Simulation summary

otherwise H-passivated (110) surface of Si, band of the Si-Cl stretch of Cl bonded to Si (one mode per cell) at the reacting site before the step Cl* + H* → HCl(g) (at two bonded surface atoms (Si-Cl and Ge-H)), 1.3 nm² per periodic cell | rev-vdW-DF2 | harmonic vibrational wavenumber ν̃: 487 1/cm
beta-gallium oxide, Ca on the Ga site (Ca_{Ga}), charge 0, spin 1/2, on the Ga site with 6 O at a mean 2.00 Å, about C1 symmetry, nucleus: O with 3 Ga at 1.86 to 1.95 Å, 2.77 Å from the atom with the most spin | HSE06 | p contribution to the site's PAW-sphere spin magnetisation: 0.034 electrons
(100)-oriented Si0.5Ge0.5 in the 2×1 dimer reconstruction with one chemisorbed H at every dimer atom, C atom (in C2H6Al; bonded to 3 H and Al; one of 2 alike) of the adsorbed product of the step Si-H* + AlMe3 → Si-AlMe2* + CH4, adsorbed at a surface density of 0.82 × 10¹⁴ per cm² | r2SCAN ΔSCF on r2SCAN+rVV10 geometries (remark: its lab check passed, but had no case like this; one random arrangement of the alloy; the product may have lower forms) | binding energy Eb of the carbon 1s level with respect to the vacuum level of the surface without adsorbates (calibrated to one measured line): 288.50 eV
the gas-phase dissociative electron attachment e⁻ + YCl2(NMe2) → YCl(NMe2) + Cl⁻ | ωB97M-V//ωB97X-D3(BJ) (remark: not checked against measurements) | minimum energy thermochemically required for the reaction at 0 K: 1.89 eV
HCl attack on a Cd(OH)(H2O)2-SeH cluster representing CdSe with Cd–Se bond rupture in aqueous medium, via initial addition of the incoming ligand to the metal, 1 M etchant as a preformed complex, 3 added explicit waters | ωB97M-V/SMD//B3LYP-D4 (remark: this method missed its lab check; the metal has fewer neighbors than in many solids, so may react far more easily than its film; the metal may hold too few waters; ωB97M-V's barriers on metals are below measured ones) | in vacuo electronic energy contribution to the free energy of activation at 25 °C: 109.0 kJ mol⁻¹ | continuum solvation correction ΔΔG_solv to the free-energy barrier at 25 °C: -53.0 kJ mol⁻¹ | vibrational zero-point term in the activation Gibbs energy at T = 25 °C: -5.7 kJ mol⁻¹ | finite-temperature enthalpy correction to the Gibbs free energy barrier (without ZPVE) at 25 °C: 1.0 kJ mol⁻¹ | -TΔS term in the Gibbs free energy barrier at 25 °C: -3.5 kJ mol⁻¹
vanadium disilicide (VSi2) in P6222, no. 180, P bound to the V vacancy, P neighbors: 8 Si + 4 V, one Si relocated (Si site → V site), incl. vacancy formation energy, μ(P) from P2(g), μ(V) from elemental V | r2SCAN (remark: not checked against measurements) | E_sol (no ZPE): 3.45 eV | ZPE-corrected solution energy: 3.49 eV
scandium-doped HfO2 in the polar Pca2_1 phase, Sc on 6.25% of cation sites with compensating V_O on 1.56% of O sites, epitaxially strained to the (001) plane of the polar phase at 0% biaxial strain, in its own lowest-energy orientation, single Hf30Sc2O63 SQS | r2SCAN+rVV10 | effective coordination number of Sc: 6.2 | mean bond length around Sc: 2.136 Å | effective coordination number of Hf: 6.7 | mean bond length around Hf: 2.128 Å | effective coordination number of O: 3.4 | mean bond length around O: 2.128 Å
SiH2Cl2(ads) → SiHCl2(ads) + H(ads) on TiSi2(111) (C54 phase, Si termination, I precoverage 5.9 nm⁻²), slab cell with a surface area of 1.36 nm² | harmonic transition-state theory on r2SCAN+rVV10//rev-vdW-DF2 (remark: the same calculation in rev-vdW-DF2 missed its lab check on clean surfaces' barriers; the surface itself rearranges; an adsorbed state may be short-lived; the layer has a lower arrangement that the search missed; counts from the reactant's rearranged layer; the top may be too high, as its layer is in a higher form than the reactant's) | log10 kb (s⁻¹ per site, unit coverages) at 300 °C: 5.9